Calculated properties

| Compound | Space group | System | Functional | Remark | Result |
|---|---|---|---|---|---|
| orthorhombic Al7P6As | Imm2 | Mg replacing Al (Mg_{Al}) (site 1 of 4), 1 out of 14 | DD-RSH-CAM | - | calculated HOMO-LUMO energy gap ΔE_HL 0.000 eV |
| InAs (indium(III) arsenide) | - | B replacing In (B_{In}), 3.7% B-doped | DFT (r2SCAN) | - | calculated HOMO-LUMO energy gap ΔE_HL 0.033 eV |
| monoclinic Mg2Zn6S7Se | Pm | As replacing S (As_{S}) (site 1 of 7), 1 out of 14 | DFT (r2SCAN) | - | calculated HOMO-LUMO energy gap ΔE_HL 0.000 eV |
| cubic Ba2IrZnO6 | Fm-3m | - | hybrid DFT (HSE06) | not the ground state | calculated HOMO-LUMO energy gap ΔE_HL 1.552 eV; highest spin moment of any atom 1.401 μB |
| monoclinic PbSnSSe | P2/m | neutral Sn on the S site (Sn_{S}), periodic cell with 32 atoms | r2SCAN+SOC | - | calculated HOMO-LUMO energy gap ΔE_HL 0.000 eV |
| In2PbF4 | - | neutral Pb on the In site (Pb_{In}) in a sheet, periodic cell with 28 atoms | DFT-LDA | - | calculated HOMO-LUMO energy gap ΔE_HL 0.000 eV |
| monoclinic In3PAsSb | Pm | S replacing As (S_{As}) (site 1 of 2), 1 out of 4 | DFT (r2SCAN) | - | calculated HOMO-LUMO energy gap ΔE_HL 0.000 eV |
| orthorhombic Cu3AsS4 | Pmn21 | - | HSEsol+SOC | - | calculated HOMO-LUMO energy gap ΔE_HL 1.277 eV |